Simulation summary

SiH3/ScSi(010) adlayer (Sc/Si-terminated substrate, cell axes c < a < b), surface cell area 1.16 nm² by optB88-vdW//rev-vdW-DF2 (remark: not checked against measurements; at best metastable in rev-vdW-DF2) → adlayer formation energy per adsorbate at 8.6/nm², with gaseous SiH4 and H2 as reference states -0.29 eV
an adlayer of dmap on Si-terminated NiSi2(111), 1.15 nm² cell, dmap: 1-dimethylamino-2-propoxide by r²SCAN+rVV10//rev-vdW-DF2 (remark: not checked against measurements) → mean energy of formation per adspecies at a surface density of 0.9 nm⁻², relative to CH4, H2O, NH3 and H2 gases 2.97 eV, mean energy of formation per adspecies at a surface density of 1.7 nm⁻², relative to CH4, H2O, NH3 and H2 gases 3.00 eV, mean energy of formation per adspecies at a surface density of 2.6 nm⁻², relative to CH4, H2O, NH3 and H2 gases 3.18 eV, mean energy of formation per adspecies at a surface density of 3.5 nm⁻², relative to CH4, H2O, NH3 and H2 gases 3.54 eV, mean energy of formation per adspecies at a surface density of 4.3 nm⁻², relative to CH4, H2O, NH3 and H2 gases 3.83 eV, mean energy of formation per adspecies at a surface density of 5.2 nm⁻², relative to CH4, H2O, NH3 and H2 gases 4.22 eV
an adlayer of CH on Ni-terminated δ-Ni2Si(100) (axes b < a < c), 1.05 nm² cell by RPBE//rev-vdW-DF2 (remark: not checked against measurements) → adlayer formation energy per adsorbate at 1.0/nm², with gaseous CH4 and H2 as reference states 1.99 eV, adlayer formation energy per adsorbate at 3.8/nm², with gaseous CH4 and H2 as reference states 2.20 eV, adlayer formation energy per adsorbate at 5.7/nm², with gaseous CH4 and H2 as reference states 2.31 eV, adlayer formation energy per adsorbate at 7.6/nm², with gaseous CH4 and H2 as reference states 2.38 eV
Ni adatoms on a Ni(111) slab, surface cell area 0.85 nm² by r²SCAN+rVV10//rev-vdW-DF2 (remark: not checked against measurements; lies above a mixture of thinner and denser layers in rev-vdW-DF2) → average formation energy per adsorbate at a coverage of 4.7 nm⁻², relative to bulk Ni 0.77 eV, average formation energy per adsorbate at a coverage of 7.1 nm⁻², relative to bulk Ni 0.60 eV, average formation energy per adsorbate at a coverage of 9.4 nm⁻², relative to bulk Ni 0.42 eV, average formation energy per adsorbate at a coverage of 11.8 nm⁻², relative to bulk Ni 0.35 eV, average formation energy per adsorbate at a coverage of 14.2 nm⁻², relative to bulk Ni 0.23 eV, average formation energy per adsorbate at a coverage of 16.5 nm⁻², relative to bulk Ni 0.12 eV
SiH* adlayer on Mo–Si-terminated tetragonal MoSi2(110), surface cell area 1.25 nm² by optB88-vdW//rev-vdW-DF2 (remark: not checked against measurements) → adlayer formation energy per adsorbate at 13.6/nm², with gaseous SiH4 and H2 as reference states -0.18 eV, adlayer formation energy per adsorbate at 16.8/nm², with gaseous SiH4 and H2 as reference states 0.26 eV
Sc adatom layer on Al3Sc(111) terminated by both Al and Sc atoms, surface cell area 1.16 nm² by optB88-vdW//rev-vdW-DF2 (remark: not checked against measurements; lies above a mixture of thinner and denser layers in rev-vdW-DF2; the program warned about an electronic state) → average formation energy per adsorbate at a coverage of 3.4 nm⁻², relative to bulk Sc 0.33 eV, average formation energy per adsorbate at a coverage of 5.2 nm⁻², relative to bulk Sc 0.28 eV
acac adlayer on Co/Si-terminated CoSi2(110), 1.21 nm² cell, acac: acetylacetonate by RPBE//rev-vdW-DF2 (remark: not checked against measurements) → adlayer formation energy per adsorbate at 0.8 nm⁻², from CH4(g), H2O(g) and H2(g) 5.87 eV, adlayer formation energy per adsorbate at 1.6 nm⁻², from CH4(g), H2O(g) and H2(g) 6.01 eV, adlayer formation energy per adsorbate at 2.5 nm⁻², from CH4(g), H2O(g) and H2(g) 6.56 eV, adlayer formation energy per adsorbate at 3.3 nm⁻², from CH4(g), H2O(g) and H2(g) 6.87 eV, adlayer formation energy per adsorbate at 4.9 nm⁻², from CH4(g), H2O(g) and H2(g) 7.45 eV
an adlayer of OH on Mo(321), 1.11 nm² cell by optB88-vdW//rev-vdW-DF2 → adlayer formation energy per adsorbate at 12.6/nm², with gaseous H2O and H2 as reference states -1.41 eV, adlayer formation energy per adsorbate at 14.4/nm², with gaseous H2O and H2 as reference states -1.36 eV
adlayer of dmpd on Ru(0001), 1.59 nm² cell, dmpd: 2,4-dimethylpentadienyl by rev-vdW-DF2 (remark: not checked against measurements) → adlayer formation energy per adsorbate at 0.6/nm², with gaseous CH4 and H2 as reference states 3.91 eV, adlayer formation energy per adsorbate at 1.3/nm², with gaseous CH4 and H2 as reference states 4.10 eV, adlayer formation energy per adsorbate at 1.9/nm², with gaseous CH4 and H2 as reference states 4.20 eV, adlayer formation energy per adsorbate at 2.5/nm², with gaseous CH4 and H2 as reference states 4.62 eV, adlayer formation energy per adsorbate at 3.8/nm², with gaseous CH4 and H2 as reference states 5.72 eV
MeCp-covered Rh(111), surface cell area 1.01 nm² by optB88-vdW//rev-vdW-DF2 (remark: not checked against measurements; a forced packing, past saturation) → adlayer formation energy per adsorbate at 4.0/nm², with gaseous CH4 and H2 as reference states 5.38 eV
an adlayer of CHC on Al-terminated Al3Ti(110), 1.4 nm² cell by optB88-vdW//rev-vdW-DF2 (remark: not checked against measurements; the surface itself rearranges; lies above a mixture of thinner and denser layers in rev-vdW-DF2) → adlayer formation energy per adsorbate at 2.9/nm², with gaseous CH4 and H2 as reference states 2.92 eV
Co adatoms on a Co(0001) slab, surface cell area 0.85 nm² by r²SCAN+rVV10//rev-vdW-DF2 (remark: not checked against measurements; its magnetic state may differ from rev-vdW-DF2's) → average formation energy per adsorbate at a coverage of 18.8 nm⁻², relative to bulk Co 0.05 eV